Simulation summary

Calculations on monoclinic HfZrC (hafnium zirconium carbide) in C2/m, monoclinic with r2SCAN meta-GGA yield a volume of 17 A^3/atom.
Calculations on hexagonal Hf4B2BiS in P-6m2, hexagonal with r2SCAN meta-GGA yield a volume of 17 A^3/atom.